Calculations on an Ag vacancy in AgBi3O10P2 [P1] with r2SCAN with HSE06 band edges (remark: further charges may be stable) yield a number of unpaired electrons (q = 0) of 1 and a number of unpaired electrons (q = -1) of 0.00.